Computed values

Within optPBE-vdW, a neutral missing Se atom (site 4 of 5) in ordered Sn0.125Ge0.875Se0.875Te0.125 (space group Pmm2, orthorhombic) (32 atoms per supercell, pure elements as reference) (remark: doubtful: it includes the strain energy of another functional's geometry) is found to have a defect formation energy of 2.22 eV. A neutral missing Sn atom (next to 4 Au and 8 Pd) in Pd7Au6Sn3 intermetallic (space group P4/mmm, tetragonal) (32 atoms per supercell, pure elements as reference) was studied in DFT-r2SCAN, where its defect formation energy equals 1.74 eV. A neutral missing Hg atom in CsRbHgSn intermetallic (space group Amm2, orthorhombic) (32 atoms per supercell, pure elements as reference) was studied in DFT (LDA) (remark: doubtful: it includes the strain energy of another functional's geometry), where its defect formation energy equals 1.25 eV. A neutral missing Sc atom (site 2 of 2) in Sc2S (scandium sulfide) (space group P63mc, hexagonal) (scandium-rich, 24 atoms/cell) was studied in DFT-PBEsol, where its defect formation energy equals 2.35 eV. A neutral Tl vacancy in NaTlCdTe2 (space group C2/m) (30-atom cell, from the pure elements) was studied in DFT-PBEsol, where its defect formation energy equals 1.12 eV. Within DFT (LDA), a neutral missing Al atom (next to 6 Al, 4 Pt and 4 Ru) in RuRhPt2Al4 intermetallic (space group P4mm, tetragonal) (32 atoms per supercell, pure elements as reference) (remark: doubtful: it includes the strain energy of another functional's geometry) is found to have a defect formation energy of 3.54 eV. Within DFT-HSE06, a neutral Zn interstitial in LaScZn2 intermetallic (space group P4/mmm, tetragonal) (32 atoms per supercell, pure elements as reference) (remark: doubtful: it includes the strain energy of another functional's geometry) is found to have a defect formation energy of 1.75 eV. A neutral N interstitial in Ti2VMo5N4 (space group Pmm2) (24-atom cell, from the pure elements) was studied in DFT-HSE06 (remark: doubtful: it includes the strain energy of another functional's geometry), where its defect formation energy equals -2.79 eV. A neutral missing Zr atom (site 5 of 5) in HfZr12Al3 intermetallic (space group P4/mmm, tetragonal) (32 atoms per supercell, pure elements as reference) was studied in DFT-HSE06 (remark: doubtful: it includes the strain energy of another functional's geometry), where its defect formation energy equals 2.38 eV. Within MACE-MPA-0 (machine-learned potential), a neutral Si vacancy in Ge3Si2C3 (space group Fmm2) (64-atom cell, from the pure elements) is found to have a defect formation energy of 1.39 eV. A neutral missing O atom (site 1 of 2) in BaMoO3 (barium molybdenum oxide) (space group P63/mmc, hexagonal) (40 atoms per supercell, pure elements as reference) was studied in optPBE-vdW (remark: doubtful: it includes the strain energy of another functional's geometry), where its defect formation energy equals 5.95 eV. Within DFT-HSE06, a neutral Ca interstitial in CaPtPdAl2 intermetallic (space group P4/nmm, tetragonal) (30 atoms per supercell, pure elements as reference) (remark: doubtful: it includes the strain energy of another functional's geometry) is found to have a defect formation energy of 2.99 eV. A neutral S antisite on the Ti site (site 2 of 2) in ordered Zr0.2Ti0.8S2 (space group P-3m1, trigonal) (45 atoms per supercell, pure elements as reference) was studied in BEEF-vdW (remark: doubtful: it includes the strain energy of another functional's geometry), where its defect formation energy equals 5.37 eV. A neutral missing C atom (site 1 of 4) in ordered Sn0.5Si1.5GeC (space group P3m1, trigonal) (48 atoms per supercell, pure elements as reference) was studied in DFT-PBEsol, where its defect formation energy equals -0.15 eV. Within r²SCAN+SOC, a neutral Rh vacancy (site 1 of 4) in SrLa3Rh8 (space group R3m) (36-atom cell, from the pure elements) (remark: doubtful: it includes the strain energy of another functional's geometry) is found to have a defect formation energy of 1.74 eV. Within rev-vdW-DF2, a neutral missing O atom (site 8 of 8) in ordered Mg0.125Zn0.875O (space group Cm, monoclinic) (32 atoms per supercell, pure elements as reference) (remark: doubtful: it includes the strain energy of another functional's geometry) is found to have a defect formation energy of 3.89 eV. Within r²SCAN+SOC, a neutral Sc antisite on the Y site in YSc4Ir5 intermetallic (space group P4/mmm, tetragonal) (40 atoms per supercell, pure elements as reference) (remark: doubtful: it includes the strain energy of another functional's geometry) is found to have a defect formation energy of -0.50 eV. A neutral interstitial H atom in ZnSb2Te (space group R3m, rhombohedral) (28 atoms per supercell, pure elements as reference) was studied in HSE06+D3(BJ) (remark: doubtful: it includes the strain energy of another functional's geometry), where its defect formation energy equals 1.19 eV. A neutral interstitial Li atom in RbCl2F (space group P4/mmm, tetragonal) (32 atoms per supercell, pure elements as reference) was studied in DFT-PBEsol, where its defect formation energy equals -2.56 eV. Within r²SCAN+SOC, a neutral missing Sr atom (3-fold site) in Sr8PtBi5 intermetallic (space group I-4, tetragonal) (28 atoms per supercell, pure elements as reference) (remark: doubtful: it includes the strain energy of another functional's geometry) is found to have a defect formation energy of 3.04 eV. A neutral Mg-on-Pt antisite in MgPtPdAg (space group Pmmm) (32-atom cell, from the pure elements) was studied in MS1 (remark: doubtful: it includes the strain energy of another functional's geometry), where its defect formation energy equals -0.54 eV. Within DFT-r2SCAN, a neutral Ti antisite on the Mo site in Ti3MoSi4 (titanium molybdenum silicide) (space group Cmc21, orthorhombic) (32 atoms per supercell, pure elements as reference) is found to have a defect formation energy of -1.17 eV. Within r²SCAN+D3(BJ)-ATM, a neutral missing As atom in Cs2K2HgAs2 (cesium potassium mercury arsenide) (space group R-3m, rhombohedral) (28 atoms per supercell, pure elements as reference) is found to have a defect formation energy of 2.25 eV. A neutral missing B atom in Hf3BSe3 (space group P21/m, monoclinic) (28 atoms per supercell, pure elements as reference) was studied in DFT-PBEsol, where its defect formation energy equals 2.62 eV. A neutral missing Zr atom in ordered Hf0.5Zr0.5Ni2 (space group F-43m, cubic) (24 atoms per supercell, pure elements as reference) was studied in DFT-PBEsol, where its defect formation energy equals 1.08 eV. A neutral Au antisite on the Sb site in Au2Ga2Sb (gold gallium antimonide) (space group P63/mmc, hexagonal) (30 atoms per supercell, pure elements as reference) was studied in DFT (LDA) (remark: doubtful: it includes the strain energy of another functional's geometry), where its defect formation energy equals 0.45 eV. A neutral missing O atom in HfPt2O6 (hafnium platinum oxide) (space group P-31m, trigonal) (27 atoms per supercell, pure elements as reference) was studied in OFR2 (remark: doubtful: it includes the strain energy of another functional's geometry), where its defect formation energy equals 2.70 eV. A neutral Sn vacancy in MnSnSe4 (space group C2/m) (36-atom cell, from the pure elements) was studied in PET-OMat-S (machine-learned potential) (remark: doubtful: it includes the strain energy of another functional's geometry), where its defect formation energy equals 2.98 eV. Within PET-OMAD-S (machine-learned potential), a neutral vanadium antisite on the Ti site in TiV2Sn intermetallic (space group P42/mmc, tetragonal) (32 atoms per supercell, pure elements as reference) is found to have a defect formation energy of 0.23 eV. Within DFT-PBEsol, a neutral interstitial F atom in SnTe (tin monotelluride) (space group P-3m1, trigonal) (tellurium-rich, 36 atoms/cell) (remark: doubtful) is found to have a defect formation energy of -2.49 eV. Within DFT-PBEsol, a neutral missing Ni atom (5-fold site) in Ca2Ni3GaGe4 (calcium nickel gallium germanide) (space group P-4m2, tetragonal) (30 atoms per supercell, pure elements as reference) is found to have a defect formation energy of 1.14 eV. A neutral Rb interstitial in RbHS (rubidium hydrogen sulfide) (space group R3m, rhombohedral) (36 atoms per supercell, pure elements as reference) was studied in DFT-r2SCAN (remark: doubtful: it includes the strain energy of another functional's geometry), where its defect formation energy equals 1.81 eV.